Computed values

According to PBE0-D3(BJ)//ωB97X-D3(BJ), the gas-phase dissociative electron attachment e⁻ + BCl2(acac) → BCl(acac)⁻ + Cl (acac: acetylacetonato) (remark: not checked against measurements) has a thermochemical threshold energy at 0 K of 3.11 eV.
At the HSE06 at r²SCAN's lattice level, an interstitial N atom in ordered Hf0.5Zr0.5O2 [Pc] (polar orthorhombic phase, Hf and Zr in alternate (001) planes, charge +3, C1 symmetry, local vibrational mode: the 2nd highest of 2) (remark: its lab check passed, but had no case like this; may lie within the host's longitudinal optical band) shows a harmonic wavenumber of 911 cm-1.
According to r²SCAN+rVV10, N_P point defect in unsupported 1L black phosphorus (remark: not checked against measurements) has a formation energy when neutral (from N2 gas and black P) of 0.67 eV and a formation energy when neutral (with P from the monolayer itself and the rest from the elements) of 0.76 eV.
At the ωB97X-D3(BJ) level, gaseous Fe(allyl)2⁻ (quartet, anion of: bis(allyl)iron) (remark: a ground state's spin is unsure) shows a Hirshfeld charge on the Fe atom of 0.10 e, a Hirshfeld charge on each allyl ligand of -0.55 e, a Hirshfeld spin population on the Fe atom of 2.85, a lowest Hirshfeld spin population on one allyl ligand of 0.07 and a highest Hirshfeld spin population on one allyl ligand of 0.08.
At the HSE06 on r²SCAN geometries level, an O atom (bonded to 2 In and 1 Zn; 3.56 Å from the defect) at an O vacancy (charge +2; the missing O was bonded to 4 In; nearest metals In at 2.4 Å, In at 2.6 Å, In at 2.6 Å, In at 2.7 Å and Ga at 3.8 Å) in amorphous multicomponent oxide with In, Ga and Zn cations in a mole ratio of 3:2:1 (remark: such values missed their lab check; a learned potential made the glass) shows a quadrupole coupling C_Q of ¹⁷O of 5.12 MHz.
According to DFT-PBEsol, the band of the bend of OH bonded to two Hf (the lower in wavenumber of 2 such; one mode per cell) at the reacting site before the step O-H* + ZnEt2 → O-ZnEt* + C2H6 on hydroxylated (-111) surface of monoclinic HfO2 with 2.3 terminal OH/nm² and 2.3 bridging OH/nm² (1.3 nm² per periodic cell) (remark: such values missed their lab check in r2SCAN+rVV10) has a harmonic wavenumber of 1022 cm-1.
According to rev-vdW-DF2//r²SCAN+rVV10, the reaction Hf(NMe2)4 → C8H23HfN4* + H* (by C-H scission; Hf(NMe2)4 = tetrakis(dimethylamido)hafnium) at a full inhibitor layer of methanesulfonic acid (bound by MeSO3H → CH3SO3* + ½ H2; 5.4 per nm²), less one molecule per cell, on clean (111) surface of copper (in-plane cell area 1.48 nm²) (remark: not checked against measurements; an unconfirmed saddle; the inhibitors move aside, over an unknown barrier; the reference layer relaxed to a lower form) has a transition-state energy (relative to the separated reactants) of -0.65 eV and an activation barrier (from the adsorbed state) of 0.44 eV.
According to ωB97M-V/SMD//B3LYP-D4, Si–H bond cleavage in SiHF2-H by HF2⁻ in aqueous solution (with 3 extra explicit water molecules and 1 M etchant, via an associative route) (remark: this method missed its lab check) has a Gibbs energy of the reactant complex relative to the separated reactants (25 °C) of 27.5 kJ/mol, a Gibbs energy of the first intermediate relative to the separated reactants (adduct, 25 °C) of -9.4 kJ/mol, a Gibbs energy of the second intermediate relative to the separated reactants (adduct, 25 °C) of 20.8 kJ/mol, a Gibbs energy of the third transition state relative to the separated reactants (Si-H breaks and H transfer, 25 °C) of 31.2 kJ/mol and a Gibbs energy of the product complex relative to the separated reactants (25 °C) of -121.6 kJ/mol.
At the RPBE level, atomic F adsorbed on bare Nb(110) (coverage 0.81 per nm²) shows a shortest bond from adsorbate F to surface Nb of 2.27 Å.
According to r²SCAN with spin–orbit coupling, Zr5Pt3 [P63/mcm] (r2SCAN lattice parameters and atomic positions) has a product ρλ of resistivity and mean free path (constant mean free path, along a) of 32.6 ×10⁻¹⁶ Ω m², a product ρλ of resistivity and mean free path (constant mean free path, along c) of 18.8 ×10⁻¹⁶ Ω m² and a product ρλ of resistivity and mean free path (constant mean free path, from the conductivity's mean over directions) of 26.2 ×10⁻¹⁶ Ω m².
At the PBEsol on r²SCAN+rVV10 geometries level, a short-circuited capacitor of orthorhombic Pca2_1 Hf0.5Zr0.5O2(001) with NbN(001) electrodes (NaCl-type NbN strained onto a cation-ordered film of 8 cation planes, sharp-interface monodomain model, polarization relative to the cubic CaF₂-type structure) (remark: the same calculation in r2SCAN+rVV10 missed its lab check; the electrode is strained by up to 6.6%; includes any change in the interface's bonding) shows a change in the electron barrier on polarization switching (pointing away from the electrode minus toward it) of 0.73 eV.
At the r²SCAN+rVV10 level, the ligand transfer F* + BCl3 → Cl* + BFCl2, which hands Cl to the added Al atom (originally bonded to 5 F) on alpha-AlF3 (01-12) slab with one surplus AlF3 formula unit on the surface (1.92 nm² slab cell) (remark: this method missed its lab check on barriers; a higher saddle may lie on the way; much of the barrier may be the way back from a partly reacted state; the barrier may be largely the molecule's release from another site) shows an activation barrier (from the adsorbed state) of 1.22 eV, a transition-state energy (relative to the separated reactants) of 0.16 eV, a reverse barrier (from the adsorbed products) of 0.89 eV and an overall barrier (largest rise from any state to a later one, desorption included) of 1.22 eV.
At the detailed balance with unit sticking on r²SCAN+rVV10//rev-vdW-DF2 level, adsorbed SiBr2I2 on the silicon-terminated (210) surface of HfSi (indexed with b < c < a) (remark: the same calculation in rev-vdW-DF2 missed its lab check on binding energies; an adsorbate has partly split; some starts fell apart, so it may be short-lived) shows a log10 of the desorption rate constant in s⁻¹ (200 °C) of -14.9, a log10 of the desorption rate constant in s⁻¹ (300 °C) of -9.4 and a log10 of the desorption rate constant in s⁻¹ (400 °C) of -5.6.
At the HSE06 ΔSCF on r²SCAN+rVV10 geometries level, an O atom (bonded to O, and to Si of the surface) of intact adsorbed O2 on pristine β-Si3N4(0001) (coverage = 0.67/nm2) (remark: not checked against measurements; the surface is metastable, as it has a lower form; at best metastable, as a reacted form is lower; less sure, as electrons probably drifted into a level that the hole pulls down) shows a core-level O 1s binding-energy shift (relative to O bonded to 2 H in gaseous H2O) of -2.60 eV.
According to HSE06-D3(BJ) on r²SCAN+rVV10 geometries, a bilayer of α-In2Se3 (fourfold side up) on α-In2Se3 (fourfold side down) in AbBcA AcBbA stacking (out-of-plane pressure of 0.5 GPa, stacking labeled bottom to top, anions in uppercase) (remark: not checked against measurements; a layer's own planes slip at some shifts, so it may keep its form only by symmetry; sensitive to the layer spacing, which this method didn't relax) has an energy (enthalpy) relative to AbBcA BaCcB stacking of 195.80 meV per unit cell.
At the r²SCAN+rVV10//rev-vdW-DF2 level, the decomposition of Al(N(CH3)2)2Cl* to Al(N(CH3)2)Cl* and N(CH3)2* on the Al/Ir-terminated (110) surface of IrAl (remark: the same calculation in rev-vdW-DF2 missed its lab check) shows an activation barrier from the adsorbed reactant of 0.87 eV and an energy of the transition state relative to the gas-phase reactant of -2.32 eV.